At the r²SCAN level, VMoFe2 (P4/mmm) shows a μ0M of 0.72 T and a degree of spin polarisation at the Fermi energy of 21 %.

According to r²SCAN, Zr2Co12As7 (P-6) has a μ0M of 0.48 T and a degree of spin polarisation at the Fermi energy of 71 %.

According to r²SCAN, Rb3MgF6 (I4/m) has a μ0M of 0.063 T and a degree of spin polarisation at the Fermi energy of -100 %.

At the r2SCAN+rVV10 level, C7H17EuO11 (P-1) shows a μ0M of 0.23 T.

At the r²SCAN level, LaYGaSi (Amm2) shows a μ0M of 0.072 T and a degree of spin polarisation at the Fermi energy of 21 %.

At the r²SCAN level, Mg4FeRh5 (P4/mmm) shows a μ0M of 0.37 T and a degree of spin polarisation at the Fermi energy of 3 %.

At the r2SCAN+rVV10 level, RbMgUTe3 (P2_1/m) shows a μ0M of 0.15 T.

At the r2SCAN+rVV10 level, MnSiTe3 (R-3) shows a μ0M of 0.33 T and a degree of spin polarisation at the Fermi energy of 100 %.

According to r²SCAN, Ti5NbFe6 (Immm) has a μ0M of 0.25 T and a degree of spin polarisation at the Fermi energy of -3 %.

At the r²SCAN level, HfZrCuZn (P4mm) shows a μ0M of 0.14 T and a degree of spin polarisation at the Fermi energy of -43 %.

At the r²SCAN level, K2HgNp3O12 (C2/m) shows a μ0M of 0.036 T.

According to r²SCAN, Rb2NaAmF6 (I4/m) has a μ0M of 0.39 T.

According to r2SCAN+U, Li2MgFeF6 (P1) has a μ0M of 0.45 T.

According to r²SCAN, Zr6CoNi (I4/mmm) has a μ0M of 0.034 T and a degree of spin polarisation at the Fermi energy of -4 %.

According to r²SCAN, Ti3Ni12Al (P4/mmm) has a μ0M of 0.023 T and a degree of spin polarisation at the Fermi energy of -55 %.

According to r2SCAN+U, FeNbF6 (P-1) has a μ0M of 0.31 T.

At the r2SCAN+U level, Li3Ni4O8 (C2/m) shows a μ0M of 0.088 T.

At the r²SCAN level, Fe7PtN2 (Fm-3m) shows a μ0M of 2.04 T and a degree of spin polarisation at the Fermi energy of -46 %.

According to r²SCAN, La5Ag (Cm) has a μ0M of 0.002 T and a degree of spin polarisation at the Fermi energy of 0.0 %.

According to r²SCAN, Ti3P-type La3Ge (P4_2/n) has a μ0M of 0.039 T and a degree of spin polarisation at the Fermi energy of -8 %.

According to r²SCAN, MoMnIr2 (P4/mmm) has a μ0M of 0.29 T and a degree of spin polarisation at the Fermi energy of -13 %.

At the r²SCAN level, RhPd7Pt4 (P-3m1) shows a μ0M of 0.30 T and a degree of spin polarisation at the Fermi energy of -25 %.

According to r²SCAN, Rb2K(CO3)2 (C2/m) has a μ0M of 0.063 T and a degree of spin polarisation at the Fermi energy of -100 %.

According to r²SCAN, Mn4Ni2GeSi (P-4m2) has a μ0M of 0.074 T and a degree of spin polarisation at the Fermi energy of -19 %.